Crystal, Case, Method, Remark, Log10 of the reaction probability per collision (250 °C)
clean ruthenium (0001) surface, "reaction MoO2Br2 → MoO2Br* + Br*, 1.01 nm² cell, gas at 10 Pa", transition-state theory on rev-vdW-DF2//r2SCAN+rVV10, this method missed its lab check on sticking probabilities; an upper limit; no saddle was found, 0.0